Simulation summary

| Formula | Space group | Method | Calculated band gap [eV] |
|---|---|---|---|
| LuAg₄ | I4/m, tetragonal | r²SCAN+rVV10 | 0.00 |